r2SCAN+rVV10 gives a C atom (in C4F5; bonded to 2 F and C, and to C of the surface) of reacted hexafluorobutadiene (split into C5H3F5 (with CH3 from the slab, with no bond to the surface) and F (on Si)) on amorphous SiO2 with 4.1 Si-CH3 per nm² (coverage 0.69 per nm²) (remark: one small patch, and a learned potential made the glass; other products may be lower) a smallest bond length d(C–F) of 1.37 Å, a distance from C to its farthest bonded F neighbor of 1.38 Å, a r(C-C) of 1.49 Å, a C–C(surface) bond distance of 1.50 Å and a z coordinate relative to the highest non-hydrogen atom of the slab without adsorbate of 1.8 Å. RPBE//rev-vdW-DF2 gives AlCl on the Al/Co-terminated (110) surface of CoAl (remark: the same calculation in rev-vdW-DF2 missed its lab check) an E_ads (negative if bound) of -2.64 eV and a formation energy w.r.t. Al(s) + HCl(g) + H2(g) of -2.30 eV. transition-state theory on ωB97M-V//r2SCAN+rVV10 gives the reaction [C5HF6O2]* + Mo(CO)6 → [C5HF6O2]Mo(CO)5* + CO at a full inhibitor layer of hexafluoroacetylacetone (enol) (bound by Hhfac + OH* → C5HO2F6* + H2O; 2.7 per nm²), less one molecule per cell, on amorphous Al2O3 surface with an OH density of 7.2 nm⁻² (surface cell area 1.11 nm², p = 10 Pa) (remark: not checked against measurements; one patch of a glass that a learned potential made; the slab has a lower form; with estimated vibrations) a log10 of net reaction events per site per second at 150 °C, disregarding competing reactions of -13.7, a log10 of net reaction events per site per second at 250 °C, disregarding competing reactions of -11.1 and a log10 of net reaction events per site per second at 350 °C, disregarding competing reactions of -9.4. PBE0-D3(BJ)//ωB97M-V gives the gas-phase reaction NbH5 + NH3 → NbH4(NH2) + H2 (remark: not checked against measurements; the reactants first form a complex; the barrier from the reactants' complex may be much higher) an enthalpy of activation, ΔH‡, at T = 298 K for a single step, with separated reactants as the zero of enthalpy of -61.4 kJ/mol. r2SCAN ΔSCF predicts that a Ga atom (neighbours O at 1.83, 1.85, 1.85 and 1.85 Å; nearest metal Zn at 2.89 Å) in low-density a-InGaZnO4 (ρ = 4.75 g/cm³) (quenched sample no. 2, free of defects) (remark: not checked against measurements; a learned potential made the glass) has a ΔEB(Ga 2p) with respect to the pristine-film Ga average of -0.14 eV. r²SCAN predicts that rock salt GaN with Sc on 50% of the cation sites (stress-free, one quasi-random Ga24Sc24N48 cell) (remark: the same calculation in r2SCAN+rVV10 missed its lab check) has an energy referenced to the wurtzite polymorph of 198.2 meV per formula unit. rev-vdW-DF2 predicts that the decomposition of surface-bound H2 to 2 surface-bound hydrogen atoms on Rh(111) already carrying 7.9 O per nm² (lateral cell area: 1.01 nm²) (remark: the layer rearranges into a higher form than its reference, and a lower one may exist; the search may have missed a lower arrangement of the layer; getting through the layer probably has a higher barrier) has a d(H–H) at the saddle point for the bond being cleaved of 1.23 Å, a transition-state imaginary-mode wavenumber with immobile slab atoms, sign dropped of 750 1/cm, a transition-state net Bader charge of the adsorbate of 0.03 e and a zero-point vibrational energy correction to the forward reaction barrier of -0.01 eV. r2SCAN on HSE06 geometries gives a substitutional P impurity at the Ge site complexed with the Si vacancy in zinc-blende SiGe (space group #216) (ordered alloy, charge state -2, S = 1/2, approximately Cs symmetry) a total net spin on germanium atoms of 0.60 electrons, a total net spin on phosphorus atoms of 0.01 electrons and a total net spin on silicon atoms of 0.39 electrons. r2SCAN+rVV10//rev-vdW-DF2 predicts that the bond scission of adsorbed CH3C that gives CH2C* and H* on ruthenium (10-15) (remark: the same calculation in rev-vdW-DF2 missed its lab check) has a forward activation barrier from the adsorbed reactant of 0.45 eV. r2SCAN ΔSCF on r2SCAN+rVV10 geometries predicts that a Hf atom (in C6H18HfN3; bonded to 3 N, and to 3 O of the surface) of the adsorbed product of the step Hf(NMe2)4 → Hf(NMe2)3* + NMe2* on bare, unpassivated (101) surface of the anatase polymorph of TiO2 (at a coverage of 0.86/nm²) (remark: its lab check passed, but had no case like this; its calibration, in a metal, may not carry over; the product may have lower forms; less sure for a transition metal in a compound) has a Hf 4f7/2 core-level binding energy (CLBE, from the surface's pre-adsorption vacuum level, aligned to one measured peak) of 21.75 eV. r²SCAN predicts that an extra Mg atom in amorphous TiO2 (charge +2, mean over cells) (remark: not checked against measurements; a learned potential made the glass) has a migration barrier over 10 Å from the lowest-energy site of 2.35 eV. PBEsol (partly with r2SCAN force constants) + T-matrix and Boltzmann transport gives the Fe interstitial in m-HfO2 (q = +3, S = 3/2, n_def = 1×10²⁰ cm⁻³, without phonon–carrier scattering, orientational average) (remark: the same calculation in r2SCAN missed its lab check on dopants that give free carriers; the defect's scattering is probably a little low; leaves out scattering by the defect's spin or reorientation; the host's anharmonic force constants fit less well than usual) a lattice thermal conductivity κL at 200 K of 14.9 W/mK, a lattice thermal conductivity κL at 400 K of 7.95 W/mK and a lattice thermal conductivity κL at 600 K of 5.63 W/mK. scalar-relativistic LDA predicts that a free pair of neutral phosphorus and silver atoms (lowest electronic state found, relative to the separated-atom limit) (remark: not checked against measurements) has an interatomic potential energy U(r) at r = 2 Å of -2.088 eV and an interatomic potential energy U(r) at r = 2.2 Å of -2.531 eV. scalar-relativistic CCSD(T) predicts that a free pair of neutral aluminum and tin atoms (lowest-energy spin-unrestricted solution found) (remark: unlike r2SCAN's) has a number of excess majority-spin electrons at a distance of 0.3 Å of 1. RPBE + Boltzmann transport with electron-phonon scattering predicts that Li2AuGe (space group #216) (remark: the same calculation in r2SCAN missed its lab check on Hall coefficients for a constant mean free path) has an ordinary RH at 295 K (low-field limit, negative if electron-like) of 2.05 ×10⁻¹⁰ m³/C and a 295 K carrier Hall mobility (phonon scattering only) of 13 cm²/Vs. r2SCAN-D4//ωB97X-D3(BJ) predicts that the gas-phase dissociative electron attachment e⁻ + InBr3(PMe3) → InBr2(PMe3) + Br⁻ (remark: not checked against measurements) has a thermochemical threshold at 0 K of 0.14 eV. PBEsol (partly with r2SCAN force constants) + T-matrix and Boltzmann transport gives a Tl substitutional in diamond cubic Si (space group #227) (charge state -1, free-carrier scattering neglected, defect concentration 1 × 10²⁰ cm⁻³) (remark: the same calculation in r2SCAN missed its lab check on dopants that give free carriers) a lattice thermal conductivity (T = 300 K, boundary mean free path Λb = 20 nm) of 11.8 W/mK, a lattice thermal conductivity (T = 300 K, boundary mean free path Λb = 100 nm) of 22.1 W/mK and a lattice thermal conductivity (T = 300 K, boundary mean free path Λb = 1000 nm) of 32.3 W/mK. r2SCAN+rVV10 on r2SCAN geometries predicts that interstitial Ru in amorphous HfSiO4 (averaged over the lowest-energy site in each cell) (remark: not checked against measurements; a learned potential made the glass) has a charge-state transition level (+4/+3) referenced to the VBM of 0.34 eV, a charge-state transition level (+3/+2) referenced to the VBM of 1.38 eV, a charge-state transition level (+2/+1) referenced to the VBM of 2.40 eV, a charge-state transition level (+1/0) referenced to the VBM of 2.80 eV and a charge-state transition level (0/-1) referenced to the VBM of 3.27 eV. r²SCAN predicts that TaN(11-22) surface (space group #187) (WC-type, 15.4 Å thick slab, relaxed (1×1) surface cell, cleaved between atomic layers 1.03 Å apart, both faces terminated by Ta and N, N atom 2.01 Å below the topmost atom) has an outward displacement from the ideal bulk position of 0.01 Å, a lateral atomic relaxation from the bulk-truncated position of 0.04 Å, a QTAIM atomic charge of -1.61 e and a closest N-Ta contact of 2.176 Å. r²SCAN gives wurtzite AlN with 16.7% Mg and 16.7% Ge on the cation sublattice (zero pressure, one Al32Mg8Ge8N48 SQS) an ε11^S (static, ⊥ c) of 8.28 and a κ33 (static, fixed strain) of 9.49. r²SCAN gives an O atom (bonded to 3 In and 1 Zn at 2.07 to 2.20 Å) in a-InZnO (In:Zn = 1:5) (quenched sample no. 2, free of defects) (remark: such values missed their lab check; a learned potential made the glass) a C_Q (e²qQ/h) of ¹⁷O of 2.78 MHz and an electric-field-gradient (EFG) asymmetry η of 0.29. harmonic transition-state theory on rev-vdW-DF2 gives the reaction AlH2(N(CH3)3)* → AlH(N(CH3)3)* + H* on Al-terminated RuAl(100) (remark: this method missed its lab check on barriers) a log₁₀ of the forward rate constant kf (s⁻¹) at 200 °C of 4.0, a log₁₀ of the forward rate constant kf (s⁻¹) at 300 °C of 5.7, a log₁₀ of the forward rate constant kf (s⁻¹) at 400 °C of 6.9 and a log10(k_rev/s⁻¹) at 300 °C, per site at unit coverages of 10.5. r²SCAN predicts that O on As's site with added H near the interface of Al2O3 on As-terminated In0.5Ga0.5As(001) (4.4 Å inside the In0.5Ga0.5As from interface 1, where its top As-terminated (001) surface meets Al2O3) (remark: one site in one model; one charge is only metastable; the same calculation in HSE06 missed its lab check) has a Fermi level position above the In0.5Ga0.5As VBM where the stable charge state changes between +1 and 0 of -0.11 eV. HSE06 (partly with r2SCAN force constants) + T-matrix and Boltzmann transport predicts that a Cu substitutional in diamond (C) (charge q = 0, 2S = 3, n_def = 1×10²⁰ cm⁻³) (remark: the same calculation in r2SCAN missed its lab check; leaves out scattering by the defect's spin or reorientation; from a small supercell, whose images affect the defect strongly) has a phonon thermal conductivity degradation (T = 300 K) of 75 % and a thermal resistivity increment ΔW (300 K) of 1.2 m K/kW. scalar-relativistic r2SCAN gives an isolated pair of neutral Na and Tl atoms (lowest electronic state found) an E(next) − E(lowest) for the electron configurations found at R = 0.9 Å of 0.28 eV, an E(next) − E(lowest) for the electron configurations found at R = 1 Å of 0.11 eV, an E(next) − E(lowest) for the electron configurations found at R = 1.1 Å of 0.87 eV, an E(next) − E(lowest) for the electron configurations found at R = 1.2 Å of 0.65 eV, an E(next) − E(lowest) for the electron configurations found at R = 1.3 Å of 0.51 eV and an E(next) − E(lowest) for the electron configurations found at R = 1.4 Å of 0.41 eV. DD-PBE0 gives a single Cl-for-O substitution in an amorphous oxide with cation composition In:Ga:Zn = 2:3:1 (at an O site with original Ga–O bonds of 1.94 and 2.06 Å and In–O bonds of 2.23 and 2.37 Å, EF at the CBM, referenced to ½Cl2 and ½O2) (remark: a learned potential made the glass; not checked against measurements; one site in one model; includes a lasting rearrangement of the glass) a formation energy in charge state -1 of 1.85 eV. transition-state theory on r2SCAN+rVV10 predicts that the reaction O-H* + butanal → O-(butanal·H)* on Cu2O(100) with bridging OH at an areal density of 5.6/nm², standing in for copper's native oxide (surface cell area 1.43 nm², p = 10 Pa) (remark: this method missed its lab check on sticking probabilities; the product can fall back, so it assumes a further step that takes 1 s) has a log10 of net reaction events per site per second at 150 °C, disregarding competing reactions of -8.9, a log10 of net reaction events per site per second at 250 °C, disregarding competing reactions of -7.3, a log10 of net reaction events per site per second at 350 °C, disregarding competing reactions of -7.1 and a log10 of net reaction events per site per second at 450 °C, disregarding competing reactions of -8.0. HSE06-D3(BJ)//r2SCAN+rVV10 predicts that tetrakis(dimethylamido)hafnium adsorbed on a full inhibitor layer of acetylacetone (enol) (bound by Hacac + OH* → C5H7O2* + H2O; 4.1 per nm²), less one molecule per cell, on amorphous MoO3, OH coverage 4.1 nm⁻² (native MoOx model) (slab cell with a surface area of 1.46 nm²) (remark: not checked against measurements; includes a rearrangement of the surface; one patch of a glass that a learned potential made; the inhibitor has turned some surface atoms into loose molecules, and may etch) has an adsorption energy for molecular (undissociated) adsorption, negative if favorable of -1.03 eV. scalar-relativistic r2SCAN predicts that a free pair of neutral nickel and zirconium atoms (lowest electronic state found, relative to the separated-atom limit) (remark: not checked against measurements) has an interatomic potential energy U(r) at r = 0.6 Å of 994.6 eV, an interatomic potential energy U(r) at r = 0.7 Å of 537.8 eV and an interatomic potential energy U(r) at r = 0.8 Å of 298.8 eV. LAK on r2SCAN geometries predicts that a Zn atom (neighbours O at 1.99, 2.01, 2.02 and 2.02 Å; H at 1.83 Å; nearest metal Ga at 2.94 Å; 1.83 Å from the defect) at interstitial H (charge 0; as H on metal; nearest metals Zn at 1.7 Å, Zn at 1.8 Å, Zn at 3.0 Å, Zn at 3.1 Å and Zn at 3.3 Å) in amorphous Ga-Zn oxide (Ga:Zn = 1:5) (remark: a learned potential made the glass; the isotropic part lacks core polarization; this form is never the stable one in HSE06) has a ⁶⁷Zn Fermi contact coupling constant of -36.7 MHz, a principal ⁶⁷Zn HFCC (smallest in magnitude) of -24.9 MHz, an intermediate-magnitude ⁶⁷Zn A-tensor principal component of -35.2 MHz and a largest-magnitude principal value of the ⁶⁷Zn hyperfine tensor of -50.0 MHz. transition-state theory on HSE06-D3(BJ)//r2SCAN+rVV10 gives the reaction O-H* + MoO2Cl2 → O-MoO2Cl* + HCl at a full inhibitor layer of butanal (bound by butanal + H* → C4H9O*; 3.0 per nm²) on hydroxylated (-111) surface of monoclinic ZrO2, with 4.5 bridging OH groups per nm² (surface cell area 1.33 nm², p = 10 Pa) (remark: not checked against measurements; a lower path may exist; from a constrained structure, not a true saddle; the top may be a constrained point on the way into the layer; with estimated vibrations) a log10 of the rate constant from the adsorbed state in s⁻¹ at 400 °C of 5.4. r2SCAN on r2SCAN+rVV10 geometries predicts that a surface Co atom (bonded to 7 Si, and to Al of the adsorbate; 0.6 Å below the adsorbate-free surface's top heavy atom) beside intact adsorbed AlMe2(OiPr) on pristine CoSi2(111) terminated by a complete Si–Co–Si triple layer (at a coverage of 0.91/nm²) (remark: at best metastable, as a reacted form is lower) has a Bader atomic charge q(Co) in the electronic ground state of -1.52 e and a final-state Bader charge of Co, including the core-hole charge of -1.17 e.